Computed values

RPBE on r²SCAN geometries run on initially bare α-quartz SiO2(0001), closed by siloxane bridges, then modified (added HF: 4.9 per nm²), recoil ejection of Si(OH)2 from the surface, kick along the outward normal to the group Si(OH)2 as a whole, which has 2 Si-O bonds to the surface and whose Si lies 1.32 Å below the highest atom, 1.44 nm² cell at 0 K (remark: not checked against measurements) finished: energy to remove a neutral Si(OH)₂ fragment to infinity without any relaxation = 10.00 eV